formula, case, theory, remark, result
amorphous In-Ga-Zn oxide (In:Ga:Zn = 1:3:6), "O vacancy (charge +1; the missing O was bonded to 2 Ga and 1 Zn; nearest metals Ga at 1.1 Å, Ga at 2.1 Å, Zn at 2.4 Å, Zn at 3.1 Å and Zn at 3.6 Å)", HSE06, not checked against measurements; a learned potential made the glass, energy with respect to the mean of the two adjacent charge states (positive means this state is never stable) 1.39 eV
low-density amorphous InGaZnO4 (5.24 g/cm³), "O atom (bonded to 2 In and 1 Ga at 1.85 to 2.17 Å), pristine structure from quench run 1", r²SCAN, such values missed their lab check; a learned potential made the glass, ¹⁷O QCC (C_Q) 3.77 MHz; EFG asymmetry parameter η 0.55
gas-phase reaction MoO2Cl2 + H2O → MoO2Cl(OH) + HCl, -, PBE0-D3(BJ), not checked against measurements; the barrier from the reactants' complex may be much higher, "one-step enthalpic barrier at 298 K, measured from the isolated reactants 45.6 kJ/mol; entropy of activation at 298 K and 1 bar (elementary step, from separated reactants) -141 J/(mol K)"
"silanol-terminated alpha-cristobalite SiO2 (101) surface, 4.9 OH nm⁻², all single silanols", "etch step (*O)2SiF2 + H(g) → (*O)SiHF2 + *O• (H• breaking the Si-O back bond, from the Si side; once the site has reacted with 1 HF), A = 1.63 nm² per surface cell", transition-state theory on RPBE//r2SCAN+rVV10, r2SCAN+rVV10 missed its lab check on barriers; semilocal DFT tends to lower or remove radicals' barriers, "log10(rate/s⁻¹) per free site, from the gas at 1 Torr and 25 °C -29.3; log10(rate/s⁻¹) per free site, from the gas at 1 Torr and 250 °C -14.5; log10(rate/s⁻¹) per free site, from the gas at 1 Torr and 600 °C -6.6"